1. reaction Ru(cyclo[C(CH(CH2)(CH3))CHCHC(CH3)CHCH])* → Ru* + cyclo[C(CH(CH2)(CH3))CHCHC(CH3)CHCH]* on Ru(10-15): harmonic transition-state theory on optB88-vdW//rev-vdW-DF2 (remark: the same calculation in rev-vdW-DF2 missed its lab check on barriers; the barrier may be far too high, as the path may not begin at the reactant's lowest pose) log10 of the rate constant of the forward reaction in s⁻¹ at 200 °C 3.3, log10 of the rate constant of the forward reaction in s⁻¹ at 300 °C 5.1, log10 of the rate constant of the forward reaction in s⁻¹ at 400 °C 6.3, lg(k_rev/s⁻¹) at 300 °C, site-normalised, unit coverages 6.3